First-principles data

gaseous CoF, name: cobalt monofluoride by ωB97M-V//ωB97X-D3(BJ) (remark: not checked against measurements; a ground state's spin is unsure; spin-contaminated) -> vertical IE 8.77 eV, adiabatic ionisation energy 8.71 eV, vertical electron affinity 1.35 eV, adiabatic electron affinity (AEA) 1.41 eV
In + I system (two neutral atoms in free space), b = 0 trajectory on the lowest electronic state found, as a function of relative translational energy by scalar-relativistic ωB97M-V (remark: not checked against measurements) -> r_min at 1 eV 2.055 Å, r_min at 3 eV 1.970 Å, r_min at 10 eV 1.789 Å, r_min at 30 eV 1.547 Å, r_min at 100 eV 1.253 Å, r_min at 300 eV 1.001 Å
polar orthorhombic (Pca21) HfO2 with Gd on 3.12% of the cation sites, Sc on 3.12% of the cation sites and compensating vacancies on 1.56% of the O sites, stress-free, one quasi-random Hf30GdScO63 cell, uniform polarization reversal with oxygen crossing the cation planes, through Pbcm by PBEsol (remark: the same calculation in r2SCAN+rVV10 missed its lab check; real films switch at far lower fields) -> theoretical intrinsic coercivity from the steepest slope of the polarization-reversal path, forward 18.4 MV/cm, intrinsic coercive field from the maximum slope of the switching path, backward 18.5 MV/cm
clean (110) surface of tungsten, bis(cyclopentadienyl)dimethylhafnium adsorbed, surface cell area 1.13 nm² by transition-state theory on r2SCAN+rVV10 (remark: the adsorbed molecule has a nearly broken bond) -> activation energy for molecular desorption from the Arrhenius equation at 250 °C 4.53 eV, log10 of the frequency factor for molecular desorption in s⁻¹ at 250 °C 21.2, common logarithm of k_des in s⁻¹ for the molecularly adsorbed species leaving intact at 150 °C -32.7, common logarithm of k_des in s⁻¹ for the molecularly adsorbed species leaving intact at 250 °C -22.4, common logarithm of k_des in s⁻¹ for the molecularly adsorbed species leaving intact at 350 °C -15.4, common logarithm of k_des in s⁻¹ for the molecularly adsorbed species leaving intact at 450 °C -10.4
an O vacancy near the interface of amorphous Al2O3 on amorphous In3GaZn2O8, 1.3 Å into the amorphous Al2O3 from interface 1, total charge +1, reaction: H in the O vacancy → the vacancy + H on a nearby anion by r²SCAN (remark: one path at one site in one model; an end point may not be fully relaxed; the reactants have a lower arrangement; only H's modes are counted; not checked against measurements) -> change in forward barrier height due to zero-point energy, for hydrogen -0.057 eV, zero-point energy correction to the forward activation energy, with deuterium -0.041 eV, zero-point energy correction to the reverse barrier for hydrogen -0.166 eV, zero-point contribution to the barrier of the back reaction with deuterium -0.118 eV, zero-point energy of the products minus that of the reactants, with hydrogen 0.109 eV, ZPE correction to the reaction energy (D) 0.077 eV
defect complex of an oxygen vacancy and an added hydrogen atom near the a-SiO2/a-InGaZnO4 heterointerface, a-SiO2 side of interface 1, d = 5.6 Å by r²SCAN (remark: one site in one model; the passivant doesn't stay bonded at the defect; an unsure charge correction; its depth differs with its charge; not checked against measurements) -> binding energy (positive if bound) relative to interstitial H 4.1 Å into the amorphous SiO2, Fermi level at the VBM of amorphous InGaZnO4 0.78 eV
Au3Zn (R2), crystal structure from r²SCAN, lattice constants ordered c < b < a by r2SCAN+SOC -> average Fermi velocity 8.86 ×10⁵ m/s
CoIn3 (P4_2/mnm), crystal structure from r2SCAN by PBEsol -> ρλ along the a axis at constant λ 45.2 ×10⁻¹⁶ Ω m², product of bulk resistivity and electron mean free path for current along c, with constant mean free path 35.0 ×10⁻¹⁶ Ω m², ratio λ/⟨σ⟩ of mean free path to direction-averaged conductivity (constant λ) 41.2 ×10⁻¹⁶ Ω m²
titanium nitride (TiN) (Fm-3m), W substitutional on Ti (W_Ti) by RPBE on r2SCAN geometries (remark: not checked against measurements) -> W impurity formation energy, referenced to bulk W and bulk Ti 3.40 eV
magnesium oxide (MgO), N substitutional on O (N_O), defect charge +1, spin moment 2 μB, concentration 1·10²⁰ cm⁻³, neglecting scattering by free electrons and holes by r2SCAN + T-matrix and Boltzmann transport (remark: this method missed its lab check on dopants that give free carriers; the defect's scattering is probably a little low; leaves out scattering by the defect's spin or reorientation) -> lattice thermal conductivity κL at 300 K including only the force-constant perturbation of the defect 40.5 W m⁻¹ K⁻¹
H-saturated Si(001)-(2×1) surface, reaction SnCl2(g) + H* → SnHCl2* (insertion in a surface bond) at a surface Ge atom next to Ge, cell area 2.36 nm² by transition-state theory on HSE06-D3(BJ)//r2SCAN+rVV10 with a ωB97M-V cluster correction (remark: not checked against measurements) -> log10 of the rate constant (s⁻¹) for reaction from the adsorbed state at 800 °C 5.9, log10 of the rate constant (s⁻¹) for reaction from the adsorbed state at 1000 °C 7.0
4H-SiC (P63mc), Ta on Si's site, 4H polytype, quasi-cubic (k) Si site, charge +1, no free-carrier scattering, 1e20 defects/cm³ by r2SCAN + T-matrix and Boltzmann transport (remark: this method missed its lab check on dopants that give free carriers; the defect's scattering is probably a little low) -> mean phonon-defect scattering rate τ⁻¹ at a frequency of 2 THz 4.2 ns⁻¹, mean phonon-defect scattering rate τ⁻¹ at a frequency of 3 THz 91 ns⁻¹, mean phonon-defect scattering rate τ⁻¹ at a frequency of 4 THz 720 ns⁻¹, mean phonon-defect scattering rate τ⁻¹ at a frequency of 6 THz 110 ns⁻¹, mean phonon-defect scattering rate τ⁻¹ at a frequency of 8 THz 79 ns⁻¹, mean phonon-defect scattering rate τ⁻¹ at a frequency of 12 THz 76 ns⁻¹
Ru2Al3 (I4/mmm), Ru excess of 0.2 at.% by PBEsol + transition-state theory with r2SCAN vibrations (remark: the same calculation in r2SCAN missed its lab check on diffusion in compounds; a lower path may exist; uses lower magnetic states in which it wasn't relaxed) -> activation energy for net-transport (non-tracer) diffusion of Ru along the c axis at 300 °C 3.51 eV, log₁₀ of the c-axis Ru diffusivity for net mass transport (not the tracer diffusivity) in cm²/s at 100 °C -48.9, log₁₀ of the c-axis Ru diffusivity for net mass transport (not the tracer diffusivity) in cm²/s at 300 °C -32.4, log₁₀ of the c-axis Ru diffusivity for net mass transport (not the tracer diffusivity) in cm²/s at 400 °C -27.8
GaCl3 adsorbed on the clean RuAl(110) surface, coverage 1.00 per nm², reacted: split into GaCl (on Ru) and 2 × Cl (on Al and Ru), 2 Ga-Cl bonds opened by r2SCAN+rVV10 -> nonlocal correlation contribution to the adsorption energy (dispersion) -0.53 eV
reaction Ir(CO)(NH3)(g) + e⁻ → Ir(NH3)⁺(g) + CO(g) + 2e⁻ by B2GP-PLYP-D3(BJ)//ωB97X-D3(BJ) (remark: not checked against measurements) -> thermodynamic threshold (T = 0 K) 10.61 eV
pristine ruthenium (0001) substrate, O atom (in CHO2; bonded to C, and to Ru of the surface) of reacted HCOOH (split into CHO2 (on Ru) and H (on Ru)), surface concentration Γ = 0.99 nm⁻² by r2SCAN ΔSCF on r2SCAN+rVV10 geometries (remark: other products may be lower) -> O 1s core-level binding energy relative to EF (calibrated against one experimental peak) 531.06 eV
reaction Rh(C2H4)2(acac)* + O* → Rh(CH3C(O)CHC(CH2)O)(C2H4)2* + OH* on Rh(211), acac: acetylacetonate by optB88-vdW//rev-vdW-DF2 (remark: this method puts whole depositions too far uphill) -> reaction energy for separately adsorbed reactants and products -1.33 eV
lone Ca atom on a substrate-free pristine 1H-MoTe2 single layer by r2SCAN+rVV10 (remark: not checked against measurements; assumes that the spin changes freely) -> trans-sheet penetration energy barrier measured from the as-landed position 1.90 eV
amorphous InGaZnO4, In atom (neighbours O at 2.04, 2.14, 2.17 and 2.51 Å; H at 1.72 Å; nearest metal Zn at 3.09 Å; 1.72 Å from the defect) at an O vacancy holding one H (charge -1; as H on metal; the missing O was bonded to 2 In and 1 Zn; nearest metals In at 1.9 Å, Zn at 2.2 Å, In at 2.2 Å, Ga at 3.3 Å and Ga at 3.6 Å) by LAK on r2SCAN geometries (remark: such values missed their lab check, which had only other elements; a learned potential made the glass; it may ionize in a larger cell; metals trap two of the electrons, and in HSE06 such forms are almost never as stable as charge +1; includes a lasting rearrangement of the glass) -> C_Q (e²qQ/h) of ¹¹⁵In -335 MHz, η (EFG) 0.72
CH3NH2 adsorbate on the Co/Si-terminated CoSi2(110) facet by detailed balance with unit sticking on RPBE//rev-vdW-DF2 (remark: the same calculation in rev-vdW-DF2 missed its lab check on binding energies) -> log10 k_des(200 °C) in s⁻¹ 10.8, log10 k_des(300 °C) in s⁻¹ 11.8, log10 k_des(400 °C) in s⁻¹ 12.5
gaseous Ru(CO)4(PMe3)⁺, doublet, cation of: tetracarbonyl(trimethylphosphine)ruthenium by ωB97X-D3(BJ) -> zero point energy (ZPE) 4.081 eV
Gd-doped wurtzite GaN with Gd on 16.7% of cation sites, (0001) thin film under +1% biaxial strain, one quasirandom Ga40Gd8N48 supercell by r2SCAN+rVV10 -> mass per unit volume 6.534 g cm⁻³, effective polar phonon wavenumber perpendicular to c 499 cm-1, ω_eff,∥ of the polar phonons (∥ c) 448 cm-1
a free-standing (110) film of 6 cation layers cut from tetragonal (P42/nmc) ZrO2, indexed on a 3.6 × 3.6 × 5.2 Å cell, at +3% biaxial strain, bare, held to its symmetry by r2SCAN+rVV10 (remark: not checked against measurements; keeps its phase only while its symmetry is held; the k-mesh can miss a band edge) -> average bulk-based EA of the two surfaces 3.35 eV
Si (Fd-3m) with N on 0.781% of the Si sites (3.9×10²⁰ cm⁻³), periodic array of neutral dopants, at the undoped r2SCAN lattice, site symmetry 3m, no spin-orbit coupling by LAK on r2SCAN geometries (remark: not checked against measurements; another form is close in energy, and other methods may prefer it) -> doping-induced shift of the lowest level of the split conduction band edge (minority spin) -0.095 eV, share of the minority-spin CBM spectral weight carried by the lowest split level 52 %, ΔE on doping, 2nd-lowest split CBM level (minority spin) 0.103 eV, minority-spin spectral weight of the second-lowest level of the split conduction band edge 26 %, shift on doping of the third-lowest level into which the conduction band edge splits (minority spin) 0.220 eV, spectral weight of the third-lowest level into which the conduction band edge splits (minority spin) 19 %
amorphous InGaZnO_x (In/Ga/Zn molar ratio 2/1/1), O atom (neighbours In at 2.07 Å (which has 6 O), In at 2.11 Å (5 O), In at 2.12 Å (5 O)), undefected host, quenched structure no. 4, broadening width 1 eV, energies corrected to reproduce the experimental peak in ZnO by r2SCAN with a full core hole (remark: not checked against measurements; a learned potential made the glass) -> O K-edge absorption cross section at the 1st of 4 peaks 0.91 Mb, O K-edge absorption cross section at the 2nd of 4 peaks 0.63 Mb, σ_abs at the 3rd of 4 O K-edge peaks 0.59 Mb, absolute height of the 4th of 4 oxygen K-edge XAS peaks 0.53 Mb
methyl-terminated amorphous SiO2 with residual OH (2.8 Si-CH3 and 1.4 OH per nm²), a model of SiOCH, reaction OH* + CF3COOH → O2CCF3* + H2O, surface cell area 1.45 nm² by rev-vdW-DF2//r2SCAN+rVV10 (remark: not checked against measurements; one patch of a glass that a learned potential made; the slab may have a lower form) -> adsorbed-product state energy with respect to the isolated reactants -0.30 eV, E(separated products) − E(separated reactants) 0.03 eV, desorption energy of the gaseous by-product 0.33 eV
SiClI3* → SiI3* + Cl* on Co/Si-terminated CoSi(100) by r2SCAN+rVV10//rev-vdW-DF2 (remark: the same calculation in rev-vdW-DF2 missed its lab check; an adsorbate has partly split; the slab's lower magnetic state isn't used) -> forward activation barrier from the adsorbed reactant 1.22 eV
H-covered Si(001)-2×1 with one Sb atom in place of the first atom's dimer partner, reaction H* + H* → H2(g) (recombinative desorption) at neighbouring atoms of two dimers in one row (Si-H and Si-H), hydrogen-free antimony atom, 2.36 nm² lateral cell by HSE06-D3(BJ)//r2SCAN+rVV10 (remark: not checked against measurements) -> overall reaction energy, products separated 2.34 eV, ΔE(ads. products), pre-desorption reaction energy 2.26 eV, desorption energy of the gaseous product 0.08 eV
SiH2(a) → SiH(a) + H(a) on the Co(0001) facet by optB88-vdW//rev-vdW-DF2 (remark: not checked against measurements) -> reaction energy for separately adsorbed reactants and products -0.21 eV
an isolated pair of neutral P and Ni atoms, lowest electronic state found, relative to the separate atoms by scalar-relativistic LDA (remark: not checked against measurements) -> potential energy of interaction with the atoms 0.5 Å apart 806.0 eV, potential energy of interaction with the atoms 0.6 Å apart 464.6 eV, potential energy of interaction with the atoms 0.7 Å apart 266.2 eV, potential energy of interaction with the atoms 0.8 Å apart 148.8 eV, potential energy of interaction with the atoms 0.9 Å apart 84.84 eV, potential energy of interaction with the atoms 1 Å apart 49.37 eV
amorphous InGaZnO_x (In/Ga/Zn molar ratio 10/1/1), O atom (bonded to 4 In; 3.49 Å from the defect) at interstitial H (charge -1; as a hydroxyl; nearest metals In at 2.4 Å, In at 2.5 Å, In at 2.6 Å, In at 2.7 Å and In at 2.9 Å) by r²SCAN (remark: not checked against measurements; a learned potential made the glass; the structure isn't a minimum in HSE06; it may ionize in a larger cell; metals trap two of the electrons, and in HSE06 such forms are almost never as stable as charge +1; includes a lasting rearrangement of the glass; without the cell's charged background, about 0.2 eV higher per unit of positive charge; with the core hole its sign may differ) -> initial-state O 1s core-level shift (CLS) from the mean O binding energy in the defect-free film 0.07 eV, initial-state oxygen 1s core-electron binding energy minus that of the same atom without the defect -0.05 eV
electron-impact ion-pair formation from gas-phase Se(NH2)2 yielding Se(NH2)⁺ and NH2⁻ by B2GP-PLYP-D3(BJ)//ωB97X-D3(BJ) (remark: not checked against measurements) -> thermodynamic threshold (T = 0 K) 10.15 eV